## C-on-Si substitution with 7 Ti and 2 Si neighbours in the film of the a-Ti0.62Si0.38-on-Si contact (site 7, sample 1)
r²SCAN (unrelaxed) results
segregation energy from the bulk: -0.26 eV
shift of the electron barrier: 0.015 eV